Calculated properties

Compound, Case, Method, Remark, "Ga 2p3/2 core ionization energy (relative to the vacuum level of the surface with no adsorbate, calibrated using one experimental peak) [eV]"
bare GaN(10-10), "surface Ga atom (bonded to 3 N, and to Cl of the adsorbate; 0.1 Å below the adsorbate-free surface's top heavy atom; Ga-N 1.88 to 1.97 Å, Ga-adsorbate Cl 2.52 Å) beside intact adsorbed Si2Cl6, coverage 1.01 per nm²", r2SCAN ΔSCF on r2SCAN+rVV10 geometries, "its lab check passed, but had no case like this; partly dissociated, with a bond stretched by over 18%; its calibration, in a metal, may not carry over; at best metastable, as a reacted form is lower", 1122.98
bare In0.5Ga0.5As(110) surface, "surface Ga atom (bonded to 3 As, and to N of the adsorbate; 0.5 Å below the adsorbate-free surface's top heavy atom) beside intact adsorbed pyridine, coverage 0.69 × 10¹⁴ cm⁻²", PBEsol ΔSCF on r2SCAN+rVV10 geometries, "its lab check passed, but had no case like this; the alloy is an ordered stand-in; its calibration, in a metal, may not carry over", 1121.66